Compound & Space group & Case & Functional & Result \\
\hline
rhombohedral Ge₃AsO₄F₃ & R3 & - & mBEEF & theoretical smallest direct gap 4.548 eV \\
orthorhombic Zn₅MgS₆ & C222 & - & WC & theoretical smallest direct gap 2.154 eV \\
rhombohedral CaSrO₂ & R-3m & biaxial ε∥ = +2%, (0001) plane & r²SCAN & theoretical smallest direct gap 4.087 eV \\
monoclinic SnGeSSe & P2₁/m & biaxial ε∥ = -2%, (001) plane & SCAN & theoretical smallest direct gap 0.783 eV \\
monoclinic S & C2/c & - & r2SCAN+D3(BJ) & theoretical smallest direct gap 2.443 eV \\
tetragonal K₂TeBrCl₅ & I4mm & under uniaxial strain of +2.4% in the [100] direction, other dimensions fixed & LDA & theoretical smallest direct gap 2.456 eV \\
triclinic Ti₄CaSrO₁₀ & P1 & biaxial ε∥ = -3%, (100) plane & GLLB-SC & theoretical smallest direct gap 5.316 eV \\
Na2SiSe3 & Cmc21 & +1% biaxial strain in the (001) plane & HSE & theoretical smallest direct gap 3.382 eV; hole mass (harmonic mean over directions) 1.002 m_e; energy relative to the unstrained cell 0.582 meV/atom; mean in-plane stress, positive in tension 0.526 GPa \\